First-principles data

Calculations on the initial uptake of (2,4-dimethylpentadienyl)(ethylcyclopentadienyl)ruthenium after the inhibitor butanal (100 Pa; a layer with a one-molecule gap in each cell wherever it stays) on clean Ru(0001) vs. methylated amorphous SiO2 as a proxy for SiOCH, with Si-CH3 and OH densities of 2.8 and 1.4 nm⁻² (precursor gas at 10 Pa) with transition-state theory on optB88-vdW//r2SCAN+rVV10 (no better than guessing on published processes) (remark: r2SCAN+rVV10 missed its lab check on sticking probabilities; first steps on ideal surfaces, not a film's selectivity; one patch of a glass that a learned potential made; the limits are for a further step that takes 1 s or no time; the slab may have a lower form; this approach missed its lab check on selectivity; uptake on Ru(0001) may be too high; uptake on SiOCH may be too low) yield a lower limit of log10 of the uptake rate on Ru(0001) over that on SiOCH (150 °C) of 6.4 and a upper limit of log10 of the uptake rate on Ru(0001) over that on SiOCH (150 °C) of 7.9.